Calculated properties

HSE06 predicts that Hg2K in Imma (r2SCAN structure, axes a < b < c) has an areal ballistic conductance for transport normal to the (111) plane of 0.422 ×10¹⁵ S/m².
rev-vdW-DF2 gives a substitutional carbon impurity on a host site 4.0 Å below the stepped (321) face of molybdenum (C relaxes off the site) (remark: this method missed its lab check on pure metals) a substitutional defect formation energy (μ_C from gaseous CH4 minus 2 H2, μ_Mo from bulk solid Mo) of 3.65 eV.
HSE06 on r2SCAN geometries predicts that a Zn atom (bonded to 4 O; 2.43 Å from the defect) at interstitial H (charge +1; as a hydroxyl; nearest metals Zn at 2.4 Å, In at 2.6 Å, In at 2.7 Å, In at 2.8 Å and In at 2.8 Å) in a-InGaZnO4 cooled at a rate of 3 × 10¹² K/s (remark: such values missed their lab check; a learned potential made the glass) has a C_Q (e²qQ/h) of ⁶⁷Zn of 28.1 MHz.
r²SCAN gives an H atom (neighbours Zn at 1.64 Å (which has 3 O), In at 2.10 Å (4 O); nearest O at 2.50 and 2.54 Å) with the most spin in its sphere at an O vacancy holding two H (charge +1; as two H on metals; the missing O was bonded to 1 In and 3 Zn; nearest metals Zn at 1.7 Å, In at 1.9 Å, Zn at 2.2 Å, Zn at 2.7 Å and In at 3.2 Å) in amorphous ternary oxide containing indium and zinc in a mole ratio of 1 to 2 (remark: a learned potential made the glass; this form is never the stable one in HSE06) a ¹H Fermi contact hyperfine coupling of 514 MHz, a principal value of A(¹H) with the smallest magnitude of 513 MHz, a ¹H A-tensor principal value (middle by absolute value) of 514 MHz and a ¹H hyperfine coupling tensor principal component (largest in magnitude) of 514 MHz.
HSE06 + Boltzmann transport with a constant mean free path gives AlLu in Pbcm (r2SCAN structure, axes c < a < b) (remark: not checked against measurements) a transverse orbital magnetoresistance Δρ/ρ at Bλ = 100 T nm (averaged over three axes) of 4.0 %, a transverse orbital magnetoresistance Δρ/ρ at Bλ = 1000 T nm (averaged over three axes) of 93 %, an orbital LMR at B × MFP = 100 T nm (mean of three axes) of 1.5 % and an orbital LMR at B × MFP = 1000 T nm (mean of three axes) of 19 %.
transition-state theory on HSE06-D3(BJ)//r2SCAN+rVV10 predicts that Si2H6 adsorbed on amorphous SiO2 with 4.1 OH/nm² (1.45 nm² cell) (remark: not checked against measurements; one patch of a glass that a learned potential made; the slab has a lower form) has an Arrhenius desorption activation energy of the intact molecule at 250 °C of 0.55 eV, a log10 k_des (k_des in s⁻¹) for desorption of the intact molecule at 150 °C of 8.8, a log10 k_des (k_des in s⁻¹) for desorption of the intact molecule at 250 °C of 10.1, a log10 k_des (k_des in s⁻¹) for desorption of the intact molecule at 350 °C of 10.9 and a log10 k_des (k_des in s⁻¹) for desorption of the intact molecule at 450 °C of 11.5.
DD-PBE0 gives an interstitially incorporated N2 molecule in amorphous indium-zinc oxide (In:Zn molar ratio of 5:1) (at a site beside a void where it rests at charge 0 as an N2 molecule, with N bonded to In at 2.53 Å, and N bonded to In at 2.57 Å, Fermi level at the conduction band minimum, against N2 gas) (remark: a learned potential made the glass; not checked against measurements; without dispersion; one site in one model; includes a lasting rearrangement of the glass) a charged-state formation energy (q = 0) of 1.41 eV.
r²SCAN gives wurtzite Al0.83Sc0.17N alloyed with La at 8.33% of the cation sites (stress-free, one quasi-random Al36Sc8La4N48 cell) (remark: the same calculation in r2SCAN+rVV10 missed its lab check) a basal-plane high-frequency permittivity ε_∞,11, 3 ∥ c of 5.07 and an ε∞ (E ∥ c) of 5.22.
ωB97M-V/SMD//B3LYP-D4 predicts that the second transition state in the aqueous cleavage of the Si-C bond of Si(OH)3-CH(SiH3)2 (a cluster model of SiC or SiCO) by HF2⁻ (3 further explicit waters, etchant at 1 mol/L, associative path; at this point: Si-C breaks and H transfer) has a WBI of the Si–C bond to the leaving group of 0.13, a charge of the central Si in Knizia's intrinsic atomic orbital scheme of 1.95 e and a leaving C atom charge (IAO) of -1.38 e.
transition-state theory with Eckart tunneling on PW6B95-D3(BJ)//ωB97X-D3(BJ) predicts that the gas-phase reaction MoO2Br2 + Si(OOH)(OSiH3)3 → MoO2(OOSi(OSiH3)3)Br + HBr (second reactant: a molecular model of a hydroperoxide; surface modeled: silica) (remark: not checked against measurements; another of the model's groups binds in the highest saddle, which may lie too low) has a log10(k_∞/cm³ molecule⁻¹ s⁻¹) at 100 °C of -20.9, a log10(k_∞/cm³ molecule⁻¹ s⁻¹) at 200 °C of -20.1, a log10(k_∞/cm³ molecule⁻¹ s⁻¹) at 300 °C of -19.5 and a log10(k_∞/cm³ molecule⁻¹ s⁻¹) at 400 °C of -19.1.
rev-vdW-DF2 gives a 4-layer stack of H-MoTe2 in AbA CaC AbA BcB stacking (sites lettered from the bottom, anions in capitals) (remark: not checked against measurements) a lattice constant set equal to that of the freestanding monolayer of 3.523 Å, an E_b per interface of 22.77 meV/Å², an electrostatic potential of the top vacuum region relative to the bottom one of -58.5 mV and an out-of-plane polarization P_2D (positive upward) of -0.518 pC/m.
PBE0-D3(BJ)//ωB97X-D3(BJ) predicts that the gas-phase dissociation IrMeF2 → IrF2 + CH3 (remark: not checked against measurements) has a bond dissociation energy at 0 K of 2.51 eV.